TaNb2Cr2Mo (space group Cmmm, no. 65), +1.2% (010) biaxial strain
functional: DFT-PBEsol
lowest optical phonon at the zone centre (negative if imaginary): 62.06 cm⁻¹

CdMn2NAs (space group Cmcm, no. 63)
functional: SevenNet-l3i5 (machine-learned potential)
remark: doubtful: it relaxed to a cell whose proportions differ from the given one's by over 8%
volume: 14.9 Å³/atom

Li4CdN2 (space group R-3m)
functional: DFT-r2SCAN
density: 3.645 g/cm³
mean distance to the nearest neighbour: 2.047 Å
lattice constant a: 3.599 Å
lattice constant c: 20.49 Å
mean distance from the Cd site to its 2 nearest neighbours: 2.069 Å

Hf2Pt2AlSb (space group I-42d, no. 122)
functional: DFT-r2SCAN
lattice constant a: 6.267 Å
lattice constant c: 12.53 Å
density: 12.09 g/cm³
mean distance to the nearest neighbour: 2.667 Å

IrSF (space group P3m1, no. 156), at 6 gigapascals
functional: optPBE-vdW
volume: 14.7 Å³/atom

Na2Be2SbAs (space group P-3m1, no. 164), m/n superlattice, m = 2, n = 2
functional: r²SCAN+D3(BJ)
electron effective mass: 0.55 m_e

V6RuCo (space group Pm-3)
functional: DFT-HSE06
density of states within about 0.2 eV of the Fermi level: 0.501 states/eV per atom

In2Al4P5As (space group P3m1, no. 156)
functional: DFT-r2SCAN
electron effective mass: 0.36 m_e

Ga3AlSbP2N (space group Pmm2)
functional: DFT-HSE06
theoretical band gap: 0.00 eV

Mn3Fe2 (space group P4/mmm, no. 123)
functional: DFT (LDA)
magnetic moment: 1.33 μB/atom

Pb6SiO8 (space group F-43m, no. 216)
functional: DFT-r2SCAN
mean electronic relative permittivity: 4.701
long-wavelength refractive index (mean over directions): 2.168
birefringence (extraordinary less ordinary index): 0.000

MgCd3S4 (space group R3m, no. 160), -4.5% biaxial strain in (10-10), no Poisson relaxation
functional: HISS
lowest optical phonon at the zone centre (negative if imaginary): 29.40 cm⁻¹

TiMo3S6Te2 (space group P3m1, no. 156)
functional: r²SCAN+D3(BJ)+SOC
theoretical band gap: 0.00 eV

Hf3TiTa4Ge4 (space group I4mm, no. 107)
functional: DFT (LDA)
remark: doubtful: it includes the strain energy of another functional's geometry
energy of mixing from HfTaGe and TiTaGe in the P4/nmm structure: 7.630 meV/atom

NiTi martensite, under +3.6% shear between [100] and [010]
functional: MS-PBEl
density of states within about 0.2 eV of the Fermi level: 0.573 states/eV per atom
mean Fermi velocity: 2.552 10⁵ m/s
energy relative to the unstrained cell: 5.588 meV/atom
shear stress: 3.614 GPa

Au2HPS4 (space group P1, no. 1)
functional: TASK
remark: doubtful
electron effective mass: 0.96 m_e